{"compound": "ZrCl4 adsorbed on the clean InAs(110) surface", "system": "coverage 0.64 × 10¹⁴ cm⁻², molecular state", "method": "r2SCAN+rVV10", "shortest bond length between an Zr atom of the adsorbate and an As atom of the surface [Å]": 2.72, "shortest bond length between an Cl atom of the adsorbate and an In atom of the surface [Å]": 2.71, "largest change in Zr-Cl bond length on adsorption [Å]": 0.195}